Calculated properties

At the r2SCAN level, Mg2NdSi2 (P4/mmm) shows a spin polarisation near the Fermi level of 64.71 % and a largest spin moment on one atom of 2.978 μB.

At the MS-PBEl level, the (100) surface of WPd3 (Pmmn) (6.8 Å film) shows a density of states within about 0.2 eV of the Fermi level of 0.882 states/eV per atom.

According to PET-MAD-S 1.6 (machine-learned potential), a MgY3Ir2(101) slab (#123) (9.9-Å-thick slab) has a surface energy of 1.6 J/m².

According to r2SCAN, a CsNaHgF6(11-20) slab (#149) (8.9-Å-thick slab) has an ionization energy of 7.9 eV.

According to PBEsol, MgYRh4Sb2 (#166) has a formation energy of -0.6 eV per atom.

At the SevenNet-0 (machine-learned potential) level, vanadium substituting for Pd in hexagonal palladium monotelluride (1 of 16 replaced) shows a substitution energy of 0.1 eV.

According to PET-OMat-S (machine-learned potential), Fe2Ge (#189) has a formation energy of -0.1 eV per atom.

According to r2SCAN, Hf substituting for Sn in cubic BaSnO3 (Pm-3m) (1 in 8) has a lattice constant a of 4.137 Å, a mean distance from the doped site to its 6 nearest neighbours of 2.079 Å and a change in volume per atom of 0.406 %.

According to vdW-DF-cx, Nb14WMn (P4/mmm) has a density of states within about 0.4 eV of the Fermi level of 1.227 states/eV per atom.

According to PBEsol+DMFT, Sb substituting for vanadium (Sb_V) in TiAl3-type VPt3 (1 of 8 replaced) has a largest lasting moment of a d shell in the paramagnet of 0.783 μB and a largest instantaneous moment of a d shell of 2.030 μB.

At the r2SCAN level, a neutral O vacancy in Ba3SiO (Imma) (30-atom cell) shows a mean outward shift of the defect site's first shell of neighbours of 0.124 Å and a largest shift of a host atom of 0.162 Å.

At the HSE06 level, an YAg8(110) slab (#139) (12.4-Å-thick slab) shows a density of states within about 0.2 eV of the Fermi level of 0.376 states/eV per atom.

At the TM level, Au substituting for Si (site 3 of 3) in Mg9Si5 (P63/m) (1 in 10) shows a density of states within about 0.4 eV of the Fermi level of 0.245 states/eV per atom.

At the r2SCAN level, Ge substituting for Ga (Ge_Ga) (site 5 of 6) in InGa6P2As5 (#44) (1 of 12 replaced) shows a substitution energy of 1.7 eV.

According to MACE-MPA-0 (machine-learned potential), Pd3Ni5 (#65) has a formation energy of 0.0 eV per atom.

According to HSEsol, a sheet of Li2PdBr6 (P-31m) (2 layers) has a calculated band gap of 2.2 eV.

At the r2SCAN level, Hg substituting for Cd (Hg_Cd) (next to 3 S and 1 Te) in MgCd2STe2 (#156) (1 of 8 replaced) shows a substitution energy of 1.1 eV.

According to r2SCAN, Nb4NiPt (#10) has a density of states within about 0.4 eV of the Fermi level of 0.778 states/eV per atom and an energy of mixing from Nb2Pt and Nb2Ni in the Fmmm structure of -10.19 meV/atom.

At the HSE06 level, ordered YSn1.5Si0.5 (#20) (remark: doubtful: the cell and its end members may not have kept one structure) shows an energy of mixing from YSi2 and YSn2 in the I41/amd structure of 60.62 meV/atom.

At the PBEsol level, a FeCo3Pd2(10-10) slab (#164) (6.8-Å-thick slab) shows a density of states within about 0.2 eV of the Fermi level of 1.050 states/eV per atom, a spin polarisation near the Fermi level of -65.02 % and a largest spin moment on one atom of 2.702 μB.

At the LDA level, W4S6TeSe (Pm) shows an electron effective mass of 0.42 electron masses.

At the PBEsol+SOC level, a Co2Si3(0001) slab (#164) (18.5-Å-thick slab) shows a density of states within about 0.2 eV of the Fermi level of 0.384 states/eV per atom, a largest spin moment on one atom of 0.369 μB and a largest orbital moment on one atom, in size of 0.007 μB.

At the N12 level, Au4AgSn (C2/m) shows a volume of 18 Å³ per atom.

According to HSE06, a neutral Ge monovacancy (V_Ge) in Na6CdGe2 (#12) (36-atom host supercell, chemical potentials taken from the elemental phases) (remark: doubtful: it includes the strain energy of another functional's geometry) has a formation energy of 1.3 eV.